DFT results

| Formula | Space group | System | Theory | Mean atomic volume [Å³ per atom] |
|---|---|---|---|---|
| tetragonal tin bismuth telluride SnBi₂Te₄ | I4̄m2, no. 119 | at 2 GPa | GFN1-xTB (tight binding) | 29.6 |
| tetragonal intermetallic W₄Ti | I4/m, no. 87 | - | PBE | 16.1 |